{"formula": "low-density a-InGaZnO4 (ρ = 5.24 g/cm³)", "case": "O atom (bonded to 1 In and 2 Ga; 3.10 Å from the defect) at interstitial H (charge +1; as a hydroxyl; nearest metals Ga at 2.4 Å, Ga at 2.5 Å, Ga at 2.5 Å, Ga at 2.6 Å and Zn at 2.8 Å)", "xc": "DFT-r2SCAN", "remark": "not checked against measurements; a learned potential made the glass; without the cell's charged background, about 0.2 eV higher per unit of positive charge; with the core hole its sign may differ", "initial-state contribution to the O 1s binding energy shift from the average over O atoms in the defect-free film [eV]": 0.15, "initial-state O 1s core-level shift (CLS) from the same atom's binding energy in the pristine structure [eV]": 0.18}